Simulation summary

LDA gives perovskite-phase NaTaO3 (0% biaxial strain in the (111) film plane, Pnma symmetry) (remark: not checked against measurements; functionals give different space groups) a ΔE_strain relative to the unstrained structure of 2.0 meV per formula unit and a mean of the two in-plane principal stresses (tension taken as positive) of -0.7 GPa.
LDA gives the Ruddlesden-Popper phase Ba4Hf3O10 ((001)-oriented film under 0% biaxial strain, space group I4/mmm) (remark: not checked against measurements; its symmetry isn't settled) a ΔE_strain relative to the unstrained structure of 0.0 meV per formula unit and a mean of the two in-plane principal stresses (tension taken as positive) of 0.0 GPa.